Computed values

Calculations on the (100) surface of MnGa3 (space group P42/mnm) (15.4 Å film) with GGA-PBEsol yield a work function φ of 4.2 eV.
Calculations on a zinc atom occupying an aluminum lattice site in Ti-Ru-Rh-Al compound TiRuRhAl (space group F-43m, cubic) (on 1 of 8 sublattice sites) with mBEEF (remark: doubtful: it includes the strain energy of another functional's geometry) yield a substitutional energy of 1.8 eV.
With r2SCAN meta-GGA, we obtain for a tin atom occupying an indium lattice site (site 2 of 2) in indium gallium arsenide (In2GaAs3) (space group R3, rhombohedral) (on 1 of 8 sublattice sites) a substitutional energy of 1.2 eV.
With GGA-PBEsol, we obtain for rhombohedral LaGaO3 (space group R-3c, rhombohedral) an E_f of -2.8 eV/atom.
Calculations on the (100) surface of SrZnBiSb (space group I4/mmm) (11.2 Å film) with GGA-PBEsol yield a work function φ of 4.0 eV.
Calculations on beryllium zinc selenide (BeZnSe2) (space group P-4m2, tetragonal) with r2SCAN meta-GGA yield a unit cell dimension a of 3.812 angstrom and a c lattice constant of 5.469 angstrom.
With r2SCAN meta-GGA, we obtain for the (100) surface plane of Ti-Rh-Sn compound TiRh2Sn (space group I4/mmm, tetragonal) (8.2 Å thick film) a work function φ of 4.3 eV.
With HSE06 hybrid DFT, we obtain for a (110)-oriented film of radium telluride (RaTe) (with a thickness of about 13 Å) a computed E_g (direct) of 2.042 eV.
Calculations on a neutral interstitial hydrogen atom in Ca-Ga-Al compound Ca2GaAl (space group Cmcm, orthorhombic) (32-atom supercell, referenced to the pure elements) with GGA-PBEsol yield a defect formation enthalpy ΔH_f of -0.4 eV.
Calculations on CsK2OCl (space group P4/mbm, tetragonal) with optB88-vdW yield a Voigt–Reuss–Hill shear modulus of 12.32 GPa, a Hill-averaged Young's modulus of 31.36 GPa, a C11 of 41.04 GPa, a C12 of 14.51 GPa, a C13 of 11.14 GPa and a C33 of 51.38 GPa.
With r²SCAN+D4, we obtain for the (11-20) surface plane of barium thallium arsenide (BaTlAs) (space group P3m1, trigonal) (9.2 Å thick film) a surface energy per unit area of 0.5 J/m^2.
Calculations on the (11-20) surface plane of hafnium titanium nitride (HfTiN) (space group P3m1, trigonal) (12.4 Å thick film) with PET-OMat-S (machine-learned potential) yield a surface energy per unit area of 2.1 J/m^2.
Calculations on a ruthenium atom occupying a germanium lattice site in GeS2 (space group I-42d, tetragonal) (on 1 of 10 sublattice sites) with HSE06 hybrid DFT yield a unit cell dimension a of 5.717 angstrom, a c lattice constant of 9.075 angstrom, an average nearest-neighbor distance at the 4-coordinate dopant site of 2.203 angstrom and a relative variation of the volume per atom of 0.181 %.
With r2SCAN meta-GGA, we obtain for the (110) surface plane of yttrium scandium indium nitride (YScIn2N4) (space group P4mm, tetragonal) (4.7 Å thick film) an ionization potential (IP) of 3.9 eV.
Calculations on the (101) surface plane of Pu-In compound PuIn (space group P4/mmm, tetragonal) (10.5 Å thick film) with r2SCAN meta-GGA yield a work function φ of 3.5 eV.
Calculations on NiPS(010) surface (space group P21/c, monoclinic) (8.2 Å thick film) with SOGGA yield a computed E_gap of 0.0 eV.